Simulation summary

We ran HSE06 (partly with r2SCAN force constants) + T-matrix and Boltzmann transport on a Be-on-C substitution in 3C-SiC (charge q = 0, 2S = 2, n_def = 1×10²⁰ cm⁻³) (remark: the same calculation in r2SCAN missed its lab check; leaves out scattering by the defect's spin or reorientation; from a small supercell, whose images affect the defect strongly) and found that its mean phonon-defect scattering rate τ⁻¹ at 2 THz from the mass perturbation V_M alone is 0.00073 ns⁻¹, its mean phonon-defect scattering rate τ⁻¹ at 3 THz from the mass perturbation V_M alone is 0.0038 ns⁻¹, its mean phonon-defect scattering rate τ⁻¹ at 4 THz from the mass perturbation V_M alone is 0.012 ns⁻¹, its mean phonon-defect scattering rate τ⁻¹ at 6 THz from the mass perturbation V_M alone is 0.069 ns⁻¹, its mean phonon-defect scattering rate τ⁻¹ at 8 THz from the mass perturbation V_M alone is 0.30 ns⁻¹ and its mean phonon-defect scattering rate τ⁻¹ at 12 THz from the mass perturbation V_M alone is 0.51 ns⁻¹.